| Formula | System | Theory | Remark | Result | experiment |
|---|---|---|---|---|---|
| a-Sc0.5Si0.5O1.5N0.17 on top of 4H-SiC | - | r2SCAN with hybrid band edges | a learned potential made the glass; this method failed a lab check: barrier for electrons | electron barrier 1.495 eV | - |
| CoSi/Si(100) Schottky junction, with segregated Ge | - | r2SCAN with HSE06 band edges | this method failed its lab check | electron barrier 0.65 eV; hole barrier 0.47 eV | - |
| CrB-type TaB(010)/orthorhombic Ba2ZnAs2(010) | - | r2SCAN+rVV10 with HSE06 band edges | this method failed a lab check: a barrier's change between two metals on one substrate | electron barrier 0.12 eV; hole barrier 1.00 eV | - |
| ScRh3/Ga2AsSb(110) Schottky junction | - | r2SCAN with HSE06 band edges | this method failed its lab check | electron barrier 0.08 eV; hole barrier 0.33 eV | - |
| tin replacing silicon at the interface between NiSi(100) and Si(111) | impurity sheet density 1.3×10¹⁴ cm⁻² | r2SCAN | an idealized interface; this method failed its lab check | electron barrier 0.24 eV; hole barrier 0.53 eV | - |
| As_Si at the TiN(111)/4H-SiC(0001) interface | impurity sheet density 3.05×10¹⁴ cm⁻² | HSE06 | the cell has a built-in field; a lone dopant may differ; an idealized interface; the same calculation in r2SCAN failed its lab check on Si and Ge | electron barrier 0.36 eV; hole barrier 2.77 eV | - |
| TaRh3/Si(111) Schottky junction | - | r2SCAN with HSE06 band edges | this method failed its lab check | electron barrier 0.62 eV; hole barrier 0.50 eV | - |
| Hf/3C-SiC(110) Schottky junction | - | r2SCAN with HSE06 band edges | this method failed its lab check | electron barrier 0.33 eV; hole barrier 1.89 eV | Hf on SiC (6H): Schottky barrier for electrons = 0.97 eV ((0001) face, n-type, Si-face, as-deposited contact) |